compound  space group  functional  formation energy [eV/atom]
cubic Pr2Pb2O7  Fd-3m, cubic  r2SCAN  -2.27